DFT results

compound, symmetry, system, functional, remark, spin polarization around the Fermi energy [%], max. atomic spin moment m_s [μ_B]
CrRu₃ (100) surface, Imm2, d_slab = 6.7 Å, r²SCAN, doubtful, 31.18, 3.544